Simulation summary

crystal	symmetry	system	method	remark	result
Pb3SnTe4	P4/mmm	Te vacancy, site 1d at 0.5 0.5 0.5	DD-RSH-CAM	further charges may be stable	(2+/0) level relative to the valence band maximum 0.25 eV; (2+/0) level's depth below the conduction band minimum 0.21 eV
polar orthorhombic zirconia	-	scandium substitutional on zirconium (Sc$_{Zr}$)	HSE06	-	(1+/1-) level relative to the valence band maximum 1.07 eV; (1+/1-) level's depth below the conduction band minimum 4.43 eV
octalithium plumbate	R-3	vacant oxygen site (Va$_{O}$)	HSE06	further charges may be stable	(2+/0) level relative to the valence band maximum 2.12 eV; (2+/0) level's depth below the conduction band minimum 1.96 eV
yttrium pentaphosphate	C2/c	fluorine substitutional on oxygen (F$_{O}$), site 8f at 0.08 0.07 0.09	r2SCAN with HSE06 band edges	-	(1+/1-) level relative to the valence band maximum 4.34 eV; (1+/1-) level's depth below the conduction band minimum 3.16 eV
ordered CuAlTe$_{0.5}$Se$_{1.5}$	C2	vacant selenium site (Va$_{Se}$), site 4c at 0.25 0.26 0.75	HSE06	further charges may be stable	(2+/0) level relative to the valence band maximum 0.48 eV; (2+/0) level's depth below the conduction band minimum 1.61 eV; (0/1-) level relative to the valence band maximum 1.32 eV; (0/1-) level's depth below the conduction band minimum 0.77 eV; (1-/2-) level relative to the valence band maximum 1.86 eV; (1-/2-) level's depth below the conduction band minimum 0.23 eV
Cu2CdSiTe2Se2	Fmm2	F on Te's site	HSE06	further charges may be stable	(1+/1-) level relative to the valence band maximum 1.16 eV; (1+/1-) level's depth below the conduction band minimum 0.02 eV
Ba2SiSe4	P21/m	interstitial H	HSE06	-	(1+/1-) level relative to the valence band maximum 1.67 eV; (1+/1-) level's depth below the conduction band minimum 1.58 eV
potassium lead sulfate	R-3m	fluorine substitutional on oxygen (F$_{O}$), site 6c at 0 0 0.33	r2SCAN with HSE06 band edges	-	(1+/1-) level relative to the valence band maximum 3.08 eV; (1+/1-) level's depth below the conduction band minimum 2.99 eV